PET-OMat-S (machine-learned potential) run on L12 FePd3, (311) surface, film thickness 3.5 Å finished: surface formation energy = 1.7 J m⁻²
GGA-PBEsol run on IrNiCu4 (P4/mmm, No. 123), (101) surface, film thickness 10.1 Å finished: surface formation energy = 2.2 J m⁻²